Calculated properties

* diamond cubic Si in Fd-3m, Au on Si's site next to interstitial H, charge -1, spin 1/2, about C1 symmetry, nucleus: Si with 3 Si at 2.32 to 2.34 Å, 1 H at 2.40 Å and 1 Au at 2.41 Å, 4.08 Å from the atom with the most spin: PBEsol on HSE06 geometries (remark: rough, as it's sensitive to the k-mesh; the isotropic part lacks core polarization) isotropic hyperfine constant a(²⁹Si) 12.0 MHz, anisotropic ²⁹Si hyperfine constant b (A∥ = a + 2b) 0.91 MHz